Crystal	Symmetry	Theory	Remark	Result
LiPd4Cd8	I4/mmm	r²SCAN	-	net magnetic moment 0.00 μB/atom
TiAl3(101) [I4/mmm]/Ge4As2Te7(0001) [R-3m] junction	-	r²SCAN+rVV10	-	shortest distance across 2.67 Å; interface dipole 0.0392 eV
GaAs0.25Sb0.75/Al0.8125Ga0.1875As0.25Sb0.75 on GaP0.1875Sb0.8125(001)	-	HSE06 + spin-orbit coupling	-	electron barrier from the first layer into the second 0.488 eV; hole barrier from the first layer into the second 0.360 eV; calculated first layer's gap 0.578 eV; calculated second layer's gap 1.43 eV
R-3 BaSnF6(10-10) on C2/c BiVO4(010)	-	r²SCAN+rVV10	-	work of separation 0.547 J/m²; shortest distance across 2.52 Å; interface dipole -0.125 eV
ScOBr on GaS	-	r²SCAN+rVV10 with HSE06 band edges	this method failed a lab check: barrier for holes	hole barrier from the lower sheet into the upper 1.30 eV
In2AsP(001)/Ru interface	-	r²SCAN with HSE06 band edges	this method failed a lab check: a barrier's change between two contacts on one III–V crystal; this method failed a lab check: a barrier's change between two nitrides or other such compounds on Si or Ge	electron barrier 0.00711 eV; hole barrier 0.744 eV
Ag(110)–monolayer WSi2N4 interface	-	r²SCAN+rVV10 with HSE06 band edges	this method failed a lab check: a barrier's change between two contacts, against spectra	electron barrier 0.525 eV; hole barrier 2.17 eV
Au(111) [Fm-3m] on GdNbO4(22-1) [C2/c], lattice match 3	-	r²SCAN+rVV10 with HSE06 band edges	this method failed a lab check: a barrier's change between two metals on one substrate; 4f levels left out	electron barrier 2.12 eV; hole barrier 3.07 eV